Calculated properties

When tetragonal Mo₂Ga in I4/mmm is calculated with TPSS, the ΔH_f is -0.10 eV/atom.
When tetragonal MnFeAl in P4/nmm is calculated with r²SCAN (remark: doubtful: it relaxed to a cell whose proportions differ from the given one's by over 8%), the ΔH_f is -0.10 eV/atom.
When W2IrRh in P4/mmm is calculated with PET-OMat-S (machine-learned potential), the ΔH_f is -0.22 eV/atom.
When TaNbCTe2 in C2/m is calculated with LDA (remark: doubtful: it includes the strain energy of another functional's geometry), the ΔH_f is -0.53 eV/atom.
We ran BEEF-vdW on ScGa3Se4Te2 in C2 and found that its ΔH_f is -0.51 eV/atom.
We ran HSE06 on monoclinic In₂BNSb₂ in Cm and found that its ΔH_f is 0.15 eV/atom.
We ran r2SCAN+rVV10 on orthorhombic Ti₂S₃Te in Pmn2₁ and found that its ΔH_f is -1.40 eV/atom.
We ran revTPSS on HfGeO4 in I-4m2 and found that its ΔH_f is -2.51 eV/atom.
When orthorhombic ScAl₂GaN₄ in Pmm2 is calculated with r2SCAN+D3(BJ) (remark: doubtful: it includes the strain energy of another functional's geometry), the ΔH_f is -1.41 eV/atom.
We ran r²SCAN on In3Al2NSb4 in R3m and found that its ΔH_f is -0.09 eV/atom.
We ran r2SCAN+rVV10 on trigonal In₄Sb₂S₃ in P-3m1 (remark: doubtful: it includes the strain energy of another functional's geometry) and found that its ΔH_f is -0.37 eV/atom.
We ran rVV10 on monoclinic BiSbSTe₂ in Cm and found that its ΔH_f is -0.24 eV/atom.